Computed values

transition-state theory on rev-vdW-DF2//r2SCAN+rVV10 gives the reaction O-H* + HfCp2Me2 → O-Hf(C5H5)Me2* + CpH (HfCp2Me2 = bis(cyclopentadienyl)dimethylhafnium) on methylated amorphous SiO2 with 2.8 Si-CH3/nm² and 1.4 OH/nm² (model of SiOCH) (lateral cell area 1.45 nm², under 10 Pa of gas) (remark: this method missed its lab check on sticking probabilities; one patch of a glass that a learned potential made; the slab may have a lower form; with estimated vibrations) a log10 of the rate constant from the adsorbed state in s⁻¹ at 250 °C of 0.6.